First-principles data

Ni on Fe's site at the 1/2⟨111⟩ screw dislocation in Fe (space group Im-3m) (Burgers vector 1/2⟨111⟩, line along ⟨111⟩, one defect per 7.4 Å of line) was studied in RPBE, where its Ni nearest-neighbour distance at the dislocation core equals 2.46 Å, its Löwdin atomic charge of Ni at the dislocation core equals 0.25 e, its distance r from the core center, most stable site equals 1.1 Å and its ΔV/V (Voronoi) of its most favorable site in the clean core equals 4.6 %.